According to HISS, a neutral Sc vacancy (next to 1 Ni, 6 Sc and 7 Zn) in Sc6NiZn5 (Cmmm) (36-atom cell) has an electronic DOS in a window of about ±0.4 eV centered on the Fermi energy of 0.477 states/eV per atom.